Computed values

compound	space group	functional	volume per atom [Å3/atom]
Fe3Pt4Ni	I4/mmm	EAM (force field)	13